{"formula": "GaCl", "sg": "C2/m, monoclinic", "case": "shear strain of +2.4% between the [100] and [010] directions", "xc": "HSE06+D3", "calculated lowest direct band-gap energy E_dir [eV]": 1.466, "strain energy [meV atom⁻¹]": 0.751, "shear component of the stress tensor [GPa]": 0.348}
{"formula": "PtPd2Ga", "sg": "Fmmm", "xc": "rMS-RPBEl", "calculated electronic band gap [eV]": 0.00}
{"formula": "K2CoF2Br2", "sg": "C2/m, monoclinic", "case": "+1% equibiaxial strain in (001)", "xc": "DFT-PBEsol", "remark": "doubtful: the cell isn't fully relaxed", "maximum spin magnetic moment on a single atom [Bohr magnetons]": 2.436, "strain energy [meV atom⁻¹]": 1.056, "average in-plane stress (tensile positive) [GPa]": 0.636}
{"formula": "Z-phase TaCrN", "xc": "DFT-HSE06", "bulk modulus B0 [GPa]": 334}
{"formula": "BeTe", "sg": "F-43m", "case": "+2.4% biaxial strain in the (110) plane", "experiment": "unstrained BeTe (F-43m): smallest direct gap = 4.2 eV", "xc": "DFT-HSE06", "calculated lowest direct band-gap energy E_dir [eV]": 4.018}
{"formula": "CaLuZn4", "sg": "F-43m, cubic", "xc": "PET-OMat-S (machine-learned potential)", "arithmetic mean of the Voigt and Reuss shear moduli [GPa]": 29.59, "E_VRH [GPa]": 75.98, "c11 [GPa]": 91.72, "c12 [GPa]": 42.04, "c44 [GPa]": 33.26, "VRH Poisson's ratio": 0.284}
{"formula": "Ga2AlPSb2", "sg": "I-4m2, tetragonal", "case": "at the lattice parameters of Ga2AlPAs2", "xc": "LAK", "calculated lowest direct band-gap energy E_dir [eV]": 0.855}
{"formula": "Sc2CoIn", "sg": "P4/mmm", "case": "-1% biaxial strain in the (100) plane", "xc": "PBEsol+DMFT", "largest lasting magnetic moment of any d shell in the paramagnetic regime [Bohr magnetons]": 0.570, "largest instantaneous d-shell magnetic moment [Bohr magnetons]": 1.517, "effective mass enhancement": 1.729}
{"formula": "MgZn2S3", "sg": "P3m1", "xc": "DFT-PBEsol", "volume per atom [Å3/atom]": 20.2}
{"formula": "Y2AgSi", "sg": "Fm-3m, cubic", "xc": "LDA+SOC", "N(E) within ~0.2 eV of EF [states/eV per atom]": 0.874, "mean magnitude of the group velocity on the Fermi surface [10⁵ m/s]": 2.598}
{"formula": "Pd4S", "sg": "P-421c, tetragonal", "case": "+2% axial strain in the [110] direction", "xc": "DFT-PBEsol", "calculated electronic band gap [eV]": 0.00}
{"formula": "Au2BrI", "sg": "P-421m, tetragonal", "case": "-0.5% axial strain in the [110] direction", "xc": "rVV10", "strain energy [meV atom⁻¹]": 0.046, "uniaxial stress (+ tensile, − compressive) [GPa]": -0.097}